When the gas-phase oxidative addition Rh(C2H4)Cp + HBr → RhH(C2H4)CpBr is calculated with ωB97X-D3(BJ), the Hirshfeld charge on the Rh in the product is 0.35 e.